{"formula": "In3Al2GaS3Se3", "case": "sheet", "xc": "LDA", "remark": "doubtful: the cell and its end members may not have kept one structure", "energy of mixing from InGaSSe and InAlSSe as such sheets [meV/atom]": -1.969}